First-principles data

an SnS-type monolayer of Ge2STe (Ge and S above, Ge and Te below), second-lowest form kept from a search in a 2×2 cell, on the polar form's lattice, space group Cm by r²SCAN+rVV10 (remark: not checked against measurements; only roughly relaxed, and may have returned to the polar or another known form) → magnitude of the electrostatic potential drop across it 0.10 V, distance between the top and bottom atomic planes 2.93 Å